* ZnSrF₄ (I4/mcm, tetragonal): r²SCAN heat of formation -3.36 eV atom⁻¹
* La₆As₂Te₃Se (C2/m, monoclinic): r²SCAN+rVV10 heat of formation -1.96 eV atom⁻¹
* Ti6VAl3 (P21/m): r²SCAN heat of formation -0.29 eV atom⁻¹
* KLiNpBr6 (P-31c): r²SCAN+U heat of formation -1.76 eV atom⁻¹
* K2InI3 (Immm): r²SCAN+rVV10 heat of formation -1.28 eV atom⁻¹
* PtPdNiMo (P4mm, tetragonal): r²SCAN heat of formation -0.13 eV atom⁻¹
* NbMnO₄ (C2/m, monoclinic): r²SCAN+U heat of formation -2.58 eV atom⁻¹
* TlRuS₂O₈ (R-3, rhombohedral): r²SCAN heat of formation -1.30 eV atom⁻¹
* C18H6Mn3O12 (P21/c): r²SCAN+rVV10 heat of formation -0.75 eV atom⁻¹
* AuNi₈Zr₃ (P3m1, trigonal): r²SCAN heat of formation -0.43 eV atom⁻¹
* Zn₅Ag₇Y (Imm2, orthorhombic): r²SCAN heat of formation -0.16 eV atom⁻¹
* La6As2P3Se (C2/m): r²SCAN+rVV10 heat of formation -1.95 eV atom⁻¹
* C₁₂H₁₆Cl₂CuN₈ (C2/c, monoclinic): r²SCAN+rVV10 heat of formation -0.08 eV atom⁻¹
* K₂NaO₃N (I4cm, tetragonal): r²SCAN heat of formation -1.08 eV atom⁻¹
* Y2NbIr3 (P63/mmc): r²SCAN heat of formation -0.87 eV atom⁻¹
* Al₁₁Zr₄Si (Pmmm, orthorhombic): r²SCAN heat of formation -0.50 eV atom⁻¹